DFT results

An F atom (bonded to 3 Pd of the surface; one of 2 alike) of reacted F2 (split into 2 × F (on Pd)) on bare Pd(111) (coverage 0.95 per nm²) was studied in r2SCAN+rVV10 (remark: other products may be lower), where its shortest F–Pd_surf bond distance equals 2.21 angstrom, its longest F–Pd bond length to the surface equals 2.24 angstrom and its height z (z = 0 at the top heavy atom of the adsorbate-free surface) equals 1.5 angstrom.